| crystal | system | functional | remark | result |
|---|---|---|---|---|
| cyclo[C(CH(CH3)2)CH2CH2CH(CH3)CH2CH2]_ad → cyclo[C(CH(CH3)2)CH2CH2CH(CH3)CH2CH]_ad + H_ad on the (10-11) surface of Ru | - | optB88-vdW//rev-vdW-DF2 | not checked against measurements | reaction energy with each species adsorbed separately -0.67 eV |
| bare Mo(110) slab | reaction MoO2Cl2 → MoO2Cl* + Cl* at a full inhibitor layer of C6H6 (bound by C6H6 → C6H5* + ½ H2; 2.6 per nm²), lateral cell area: 1.54 nm² | optB88-vdW//r²SCAN+rVV10 | not checked against measurements; the inhibitors move aside, over an unknown barrier | reaction energy with the products still adsorbed, referenced to the separated reactants -2.82 eV |